The band of the antisymmetric Mo-O stretch of O bonded to Mo (mixed with the bend of OH bonded to Si; one mode per cell) at the reacting site after the step O-H* + MoO2Cl2 → O-MoO2Cl* + HCl on OH-functionalized Si(111) surface with one group bonded to each top-layer Si (1.2 nm² per periodic cell) was studied in rev-vdW-DF2 (remark: an idealized termination; the product may have lower forms), where its harmonic vibrational frequency equals 920 cm^-1.